First-principles data

a-InGaZnO4 obtained at a quenching rate of 3 K ps⁻¹, hydroxyl's O at interstitial H (charge +1) by LAK on r2SCAN geometries (remark: such values missed their lab check; a learned potential made the glass; some sites include a lasting rearrangement of the glass) → mean magnitude of the ¹⁷O quadrupolar coupling constant C_Q over 26 sites 5.54 MHz, minimum magnitude of the ¹⁷O quadrupolar coupling constant C_Q over 26 sites 3.10 MHz, ¹⁷O NMR quadrupolar coupling magnitude abs(C_Q), highest of 26 sites 7.45 MHz, variability (1 SD) in the magnitude of the ¹⁷O QCC (C_Q) across 26 sites 0.95 MHz, ¹⁷O NMR quadrupolar coupling magnitude abs(C_Q), averaged over the 4 sites with 2 O–In and 1 O–Zn bonds each 5.96 MHz, ¹⁷O NMR quadrupolar coupling magnitude abs(C_Q), averaged over the 3 sites with 1 O–In and 1 O–Ga bonds each 5.34 MHz
a-InZnO (In:Zn = 1:3), hydroxyl's O at interstitial H (charge -1; with two electrons trapped on metals) by HSE06 on r2SCAN geometries (remark: such values missed their lab check; a learned potential made the glass; most sites may ionize in a larger cell; some sites include a lasting rearrangement of the glass; most sites are probably less stable than at charge +1) → mean magnitude of the ¹⁷O quadrupolar coupling constant C_Q over 16 sites 4.81 MHz, minimum magnitude of the ¹⁷O quadrupolar coupling constant C_Q over 16 sites 2.01 MHz, ¹⁷O NMR quadrupolar coupling magnitude abs(C_Q), highest of 16 sites 6.96 MHz, variability (1 SD) in the magnitude of the ¹⁷O QCC (C_Q) across 16 sites 1.34 MHz, ¹⁷O NMR quadrupolar coupling magnitude abs(C_Q), averaged over the 8 sites with 1 O–In and 2 O–Zn bonds each 4.68 MHz, size of the quadrupole coupling C_Q of ¹⁷O (mean over the 3 sites where it's bonded to 3 Zn) 4.49 MHz
amorphous In-Ga oxide (In:Ga = 1:2), O atom (of those within 4 Å) whose 1s level changes most at an O vacancy (charge +2) by LAK on r2SCAN geometries (remark: such values missed their lab check; a learned potential made the glass; some sites include a lasting rearrangement of the glass) → mean magnitude of the ¹⁷O quadrupolar coupling constant C_Q over 8 sites 4.15 MHz, minimum magnitude of the ¹⁷O quadrupolar coupling constant C_Q over 8 sites 0.66 MHz, ¹⁷O NMR quadrupolar coupling magnitude abs(C_Q), highest of 8 sites 6.40 MHz, variability (1 SD) in the magnitude of the ¹⁷O QCC (C_Q) across 8 sites 2.14 MHz, ¹⁷O NMR quadrupolar coupling magnitude abs(C_Q), averaged over the 3 sites with 2 O–In and 2 O–Ga bonds each 1.80 MHz, ¹⁷O NMR quadrupolar coupling magnitude abs(C_Q), averaged over the 3 sites with 1 O–In and 2 O–Ga bonds each 5.31 MHz